low-density a-InGaZnO4 (ρ = 4.75 g/cm³), In atom (bonded to 5 O; to 6 O without the defect; 2.56 Å from the defect) at an O vacancy holding two H (charge +2; as one H on metal and a hydroxyl; the missing O was bonded to 2 In, 1 Ga and 1 Zn; nearest metals Ga at 1.9 Å, In at 2.2 Å, In at 2.6 Å, Zn at 2.6 Å and Zn at 3.5 Å) by HSE06 on r2SCAN geometries (remark: such values missed their lab check, which had only other elements; a learned potential made the glass) => ¹¹⁵In C_Q 265 MHz